Calculated properties

Within r2SCAN + dilute-defect thermodynamics, Pt2Al3 [P-3m1, #164] (0.2 at.% excess Pt) (remark: this method missed its lab check on diffusion in compounds; a lower path may exist) is found to have an E_a,eff for V_Pt-mediated diffusion along [001] at 300 °C (formation + migration) of 6.19 eV, a total effective activation energy Q_c for diffusion parallel to the c axis by the Al antisite/vacancy defect pair at 300 °C, sum of formation and migration terms of 10.62 eV, a total effective activation energy Q_c for diffusion parallel to the c axis by the Pt antisite/vacancy defect pair at 300 °C, sum of formation and migration terms of 2.09 eV, an effective activation energy for divacancy-mediated diffusion along the c axis at 300 °C (formation + migration) of 5.77 eV and an E_a,eff for Pt_i-mediated diffusion along [001] at 300 °C (formation + migration) of 3.29 eV.